Computed values

Compound; Space group; System; Functional; Result
Sc2Rh4ZnAl; P4/mmm; -; MACE-MPA-0 (machine-learned potential); lowest optical phonon at the zone centre (negative if imaginary) 123.3 cm⁻¹
Cd5HgS5Te; P3m1; at 8 GPa; PBEsol; volume 23.5 Å³ per atom